## O3-NaVO2
DFT-PBEsol results
remark: not the ground state
net magnetic moment: 0.50 μB per atom

## tetragonal barium strontium manganese oxide Ba2SrMn2O7 [I4/mmm]
PBE+U results
net magnetic moment: 0.57 μB per atom

## rhombohedral sodium ruthenium oxide NaRuO2 [R-3m], -1.5% uniaxial deformation along [0001]
DFT-PBE results
net magnetic moment: 0.25 μB per atom

## orthorhombic ruthenium niobium oxide RuNbO4 [Cmmm], -1.2% equibiaxial strain in (001)
DFT-r2SCAN results
net magnetic moment: 0.19 μB per atom

## cubic vanadium nickel silicide VNiSi [F-43m]
AM05 results
net magnetic moment: 0.31 μB per atom

## NiAs-type CrTe, shear strain of +2.25% between the [11-20] and [0001] directions
DFT-r2SCAN results
net magnetic moment: 2.00 μB per atom
expt.: unstrained CrTe (P63/mmc): saturation moment per atom = 1.2 μB

## orthorhombic cesium iron sulfide CsFeS2 [Immm]
DFT-r2SCAN results
net magnetic moment: 0.00 μB per atom

## GdPtSn3 [Pm-3m]
PBE+U results
net magnetic moment: 1.46 μB per atom